We ran rev-vdW-DF2 on the reaction Ta(CH3)Cl* → Ta(CH3)* + Cl* on Al-terminated Al3Ta(110) and found that its Ta-Cl bond length in the transition state (breaking bond) is 3.79 Å, its magnitude of the imaginary vibrational wavenumber at the saddle point, slab kept rigid is 34 cm^-1, its net Bader charge of the adsorbate at the transition state is -1.04 e and its change in forward activation energy on including zero-point energy is -0.02 eV. When the gas-phase reaction Hf(OMe)4(SMe2) → Hf(OMe)4 + Me2S is calculated with PBE0-D3(BJ) (remark: not checked against measurements), the enthalpy of bond dissociation at 298 K is 40.3 kJ/mol and the reaction entropy ΔSr (298 K, 1 bar) is 148 J/(mol K). When HfCp2Me2 adsorbed on hydroxylated monoclinic HfO2(-111), with 2.3 terminal OH and 2.3 bridging OH per nm² (intact molecule, surface coverage 0.76 nm^-2) is calculated with r²SCAN+rVV10, the shortest bond from adsorbate C to surface Hf is 2.78 Å, the shortest bond from adsorbate H to surface Hf is 2.35 Å and the largest Hf-C bond length change upon adsorption is -0.032 Å. When the removal of one surface atom as SiF3(g) on HF-covered Si(110):H (one H atop each top-layer Si atom, 3.2 adsorbed HF per nm²) (1.25 nm² supercell) is calculated with HSE06//r²SCAN+rVV10 (remark: not checked against measurements; a rebuilt layer, which a real surface needn't reach; an upper bound), the lowest removal energy found among the sites, with any ligands supplied by the surface is 2.82 eV.